formula	symmetry	system	theory	As displacement from the ideal lattice site [Å]
4H-SiC	P6_3mc	As substituting for C (As_C), 4H, hexagonal C site, charge state +1	r2SCAN meta-GGA	0.01
wurtzite BeO	-	As substituting for O (As_O), in the q = -1 charge state	r2SCAN meta-GGA	0.01
GaN	-	As substituting for Ga (As_Ga), in the q = +2 charge state	r2SCAN meta-GGA	0.00
c-BN	-	As substituting for B (As_B), charge state q = 0	r2SCAN meta-GGA	0.36
GaP	-	As substituting for P (As_P), charge state q = 0	r2SCAN meta-GGA	0.00
ZnO	-	As substituting for Zn (As_Zn), in the q = +3 charge state	r2SCAN meta-GGA	0.01
α-Al2O3	-	As substituting for O (As_O), in the q = -1 charge state	r2SCAN meta-GGA	0.15